First-principles data

1. pristine Ru(0001), reaction Hf(NEtMe)4 → C12H31HfN4* + H* (by C-H scission; Hf(NEtMe)4 = tetrakis(ethylmethylamido)hafnium) at a full inhibitor layer of (dimethylamino)trimethylsilane (bound by SiMe3(NMe2) → SiC5H14N* + ½ H2; 1.9 per nm²), less one molecule per cell,, 1.57 nm² cell: r2SCAN+rVV10 (remark: an unconfirmed saddle; the inhibitors move aside, over an unknown barrier) transition-state C–H distance (reacting atoms) 1.51 angstrom, transition-state H–Ru distance (reacting atoms) 1.64 angstrom, transition-state C–Ru distance (reacting atoms) 2.29 angstrom
2. pristine W(110), reaction HfCp(NMe2)3 → C11H22HfN3* + H* (by C-H scission; HfCp(NMe2)3 = (cyclopentadienyl)tris(dimethylamido)hafnium) at a full inhibitor layer of 1,2,4-triazole (bound by triazole → C2H3N3*; 2.7 per nm²), less one molecule per cell,, 1.48 nm² cell: r2SCAN+rVV10 transition-state C–H distance (reacting atoms) 1.58 angstrom, transition-state H–W distance (reacting atoms) 1.81 angstrom, transition-state C–W distance (reacting atoms) 2.30 angstrom